{"compound": "zinc-blende GaAs", "space_group": "F-43m", "system": "+3% uniaxial strain along [001]", "method": "Tersoff (force field)", "energy difference ΔE with respect to the unstrained lattice [meV atom⁻¹]": 6.185, "tension-positive uniaxial stress [GPa]": 2.976}